Computed values

| Formula | Symmetry | Case | Theory | Remark | Result |
|---|---|---|---|---|---|
| the reaction MoO2Cl2* → MoOCl2* + O* on Si-terminated Mo3Si(110) precovered with 5.9 I per nm² | - | 1.35 nm² cell | rev-vdW-DF2 | the barrier may be far too high, as the path may not begin at the reactant's lowest pose; the saddle has no imaginary mode on a rigid slab; the layer rearranges into a higher form than its reference, and a lower one may exist | d(Mo–O) at the transition state for the bond being cleaved 3.20 angstrom; net Bader charge on the adsorbate in the activated complex -2.54 e; ZPVE correction to the forward barrier height -0.01 eV |
| amorphous oxide with a metal composition of In:Ga:Zn = 5:1:3 | - | O atom (neighbours Zn at 1.93 Å (which has 4 O), Zn at 1.98 Å (4 O), Zn at 2.00 Å (4 O), In at 2.35 Å (5 O); 3.05 Å from the defect) at an O vacancy holding one H (charge +1; as H on metal; the missing O was bonded to 3 In and 1 Zn; nearest metals Zn at 1.9 Å, In at 2.1 Å, In at 2.2 Å, In at 2.8 Å and Zn at 3.0 Å) | LAK ΔSCF on r²SCAN geometries | not checked against measurements; a learned potential made the glass; without the cell's charged background, about 0.2 eV higher per unit of positive charge | core-electron binding energy shift ΔCEBE of O 1s from the O mean in the defect-free film -0.36 eV |
| gas-phase formation of GeCl2(CH2CH3)2 and Zn(C2H5)Cl from GeCl3CH2CH3 and Zn(C2H5)2 via ligand exchange | - | - | ωB97M-V//ωB97X-D3(BJ) | not checked against measurements | enthalpy of activation at 298 K (singlet pathway, from separated reactants) 65.3 kJ/mol |
| GaAs | - | O–Be defect pair (O_{As}–Be_{Ga}), charge -1, spin 1/2, about Cs symmetry, nucleus: As with 4 Ga at 2.44 to 2.46 Å, 2.46 Å from the atom with the most spin | DD-PBE0 on HSE06 geometries | this charge is never the stable one; the isotropic part lacks core polarization | isotropic part of the ⁷⁵As hyperfine interaction 81.5 MHz; ⁷⁵As dipolar hyperfine coupling A_dip (A∥ = A_iso + 2A_dip) 17.7 MHz |
| the aqueous cleavage of the Si-O bond of SiF3-OSi(OH)3 (a cluster model of SiO2) by F⁻ | - | 6 further explicit waters, etchant at 1 mol/L, an alternative to the lowest path found, associative path | PBE0-D3(BJ)/SMD//B3LYP-D4 | this method missed its lab check | ΔG‡ at 25 °C (maximum rise in G from the reactants or any prior minimum) 36.2 kJ/mol |
| CuAu-ordered Ga0.5Al0.5As | - | P-for-Al substitution (P_{Al}), alloy with an ordered atomic arrangement | DD-RSH-CAM | - | zero-phonon transition energy for electron capture by the q = +2 defect 1.13 eV; Franck-Condon shift dFC for capture of an electron by a center of charge +2 0.20 eV; mean phonon energy ħω for electron capture at q = +2 28 meV; lower bound on the HR factor for electron capture at charge +2 7.0; configuration-coordinate crossing-point barrier for electron capture by the +2 charge state 1.11 eV; free-to-bound emission peak (radiative electron capture, initial q = +2) 0.94 eV |
| amorphous In-Zn-O with In:Zn = 5:1 | - | In atom (bonded to 4 O; 3.74 Å from the defect) at an O vacancy holding one H (charge -1; as H on metal; the missing O was bonded to 3 In; nearest metals In at 1.9 Å, In at 2.0 Å, In at 3.4 Å, In at 3.5 Å and Zn at 3.5 Å) | DFT-r2SCAN | such values missed their lab check, which had only other elements; a learned potential made the glass; it may ionize in a larger cell; metals trap two of the electrons, and in HSE06 such forms are almost never as stable as charge +1 | QCC C_Q for In-115 300 MHz; EFG asymmetry parameter η 0.52 |
| AuAl2 | Fm-3m | Re-for-Al substitution (Re_{Al}) | optB86b-vdW on r²SCAN geometries | not checked against measurements; a moment differs between the k-meshes | solution energy of Re relative to bulk Re and bulk Al 3.40 eV |
| AlSb | F-43m | recoiling Al atom, bonded to 4 Sb, 144-atom cell at 0 K, kicked along [0.27 -0.77 1], 48° from pointing at a bonded neighbour, on a line that passes 1.1 Å from the Al atom 4.2 Å ahead, one trajectory after a recoil of 9.95 eV | r²SCAN molecular dynamics | - | excess potential energy over the defect-free crystal at t = 35.76 fs 3.79 eV; excess potential energy over the defect-free crystal at t = 53.7 fs 5.80 eV; excess potential energy over the defect-free crystal at t = 81.05 fs 6.66 eV; excess potential energy over the defect-free crystal at t = 123.69 fs 7.23 eV; excess potential energy over the defect-free crystal at t = 181.85 fs 7.82 eV; excess potential energy over the defect-free crystal at t = 274.38 fs 7.34 eV |
| wurtzite GaN | P63mc | Sc on Ga's site next to Zn on Ga's site, charge 0, spin 1/2, about Cs symmetry, nucleus: Ga with 4 N at 1.91 to 1.95 Å, 3.82 Å from the atom with the most spin, mean of 2 alike | PBEsol on HSE06 geometries | the isotropic part lacks core polarization | isotropic hf interaction constant a of ⁶⁹Ga -14.0 MHz; dipolar hyperfine coupling T(⁶⁹Ga) (A∥ = A_iso + 2T) -0.61 MHz |
| GaAlAs2 (P-4m2) containing 1.4×10²¹ Si atoms/cm³ in place of 12.5% of the Ga atoms | - | ordered alloy supercell, periodic charge-neutral doping, pristine r2SCAN lattice constants, SOC not included | LAK on r²SCAN geometries | the same calculation in HSE06 missed its lab check; the sampled k-points may miss some valleys | EF relative to the VB edge 2.174 eV; absorption-edge blueshift 0.241 eV; conduction-electron optical mass m_opt 0.387 mₑ; unscreened plasma energy ħω_p 2.21 eV |
| intermediate that forms as HF cleaves the Si–Ge bond of an aqueous SiH2(GeH3)-GeH3 cluster representing SiGe | - | 2 further explicit waters, etchant at 1 mol/L, associative path; at this point: adduct | B3LYP-D4/C-PCM | - | Si-Ge bond distance (bond to the leaving group) 2.624 angstrom; new Si–F bond length 1.755 angstrom; angle between the newly formed bond and the leaving-group bond 176 ° |